First-principles data

r²SCAN on HSE06 geometries predicts that the H_i–V_B complex in BN (F-43m) (charge -1, spin 1/2, about Cs symmetry, nucleus: B with 4 N at 1.53 to 1.58 Å, 1.53 Å from the atom with the most spin, mean of 2 alike) (remark: in a test radical the isotropic part was over 25% off the all-electron value) has a ¹¹B Fermi contact term A_iso of -19.9 MHz and a ¹¹B anisotropic hyperfine constant b (A∥ = a + 2b) of 2.59 MHz.